DFT results

With r2SCAN, we obtain for rutile tantalum(IV) oxide (space group P42/mnm) a density of states within about 0.2 eV of the Fermi level of 0.353 states/eV per atom.
With RPBE, we obtain for Al2Mo (space group P-3m1) a density of states within about 0.2 eV of the Fermi level of 0.580 states/eV per atom and a mean Fermi velocity of 4.205 10⁵ m/s.
Calculations on a 2D slab of NbSSe (biaxial strain ε_∥ = +1.5%) with GFN1-xTB (tight binding) yield a density of states within about 0.2 eV of the Fermi level of 1.561 states/eV per atom, an energy relative to the unstrained cell of 3.504 meV/atom and a mean in-plane stress, positive in tension of 1.022 N/m.
With LDA, we obtain for Sc2CO (space group P-6m2) a density of states within about 0.2 eV of the Fermi level of 0.092 states/eV per atom.
Calculations on LaTi3Si4 (space group Pm) with r2SCAN yield a density of states within about 0.2 eV of the Fermi level of 0.542 states/eV per atom.
With LAK, we obtain for LaPd3B (space group Pm-3m) (under 16 GPa) a density of states within about 0.2 eV of the Fermi level of 0.825 states/eV per atom.
With PBEsol, we obtain for TiTaGe2Si2 (space group C2) a density of states within about 0.2 eV of the Fermi level of 0.285 states/eV per atom.
With PBEsol, we obtain for CoNi3Si4 (space group Pm) a density of states within about 0.2 eV of the Fermi level of 0.265 states/eV per atom.
With LDA, we obtain for PdNiTe4 (space group P2/m) ((001)-plane biaxial strain: +3%) a density of states within about 0.2 eV of the Fermi level of 0.509 states/eV per atom.
Calculations on C15 MgCu2 ((111) biaxial strain, ε_∥ = -2.25%, ε_⊥ = 0) with PBE yield a density of states within about 0.2 eV of the Fermi level of 0.407 states/eV per atom.
With LDA, we obtain for CaOsO2Se (space group P4/mmm) (under 6 GPa) (remark: doubtful) a density of states within about 0.2 eV of the Fermi level of 0.402 states/eV per atom.
Calculations on CoNiSi4 (space group R-3m) (uniaxially strained by +1.5% along [0001]) with PW91 yield a density of states within about 0.2 eV of the Fermi level of 0.209 states/eV per atom, an energy relative to the unstrained cell of 2.093 meV/atom and a uniaxial stress, positive in tension of 3.227 GPa.